{"formula": "ZrS₂", "sg": "No. 61", "experimental value": "ZrS2 (P-3m1): density 3.82 g/cm³ (pycnometry)", "xc": "r2SCAN", "mass per unit volume [g/cm3]": 4.272, "average nearest-neighbour interatomic distance [angstrom]": 2.541, "lattice parameter along the a axis [angstrom]": 6.189, "lattice constant b [angstrom]": 12.10, "lattice constant c [angstrom]": 6.450, "average distance from the S site to its first coordination shell [angstrom]": 2.633}